DFT results

DFT-r2SCAN predicts that Ba8SnO6 (No. 63) has a total magnetic moment per atom of 0.00 μB/atom.